First-principles data

LaLuAl2O6 (R32)
functional: LDA
calculated electronic band gap: 4.89 eV

HfLi8O6 (R-3, rhombohedral), +3.6% biaxial strain parallel to (0001), zero out-of-plane strain
functional: HSE06@PBE
calculated electronic band gap: 6.75 eV